Simulation summary

crystal; case; functional; remark; binding energy (positive if bound) relative to 2 separate atoms of interstitial H 6.3 Å into the Ge (Fermi level at the VBM of Ge) [eV]
regular Ge-Ge bond near the GeO₂/Ge(001) interface with 2 H atoms added; at a depth of 1.1 Å in the Ge from interface 1; HSE06; "one site in one model; the passivant doesn't stay bonded at the defect; its depth differs with its charge; not checked against measurements"; 2.43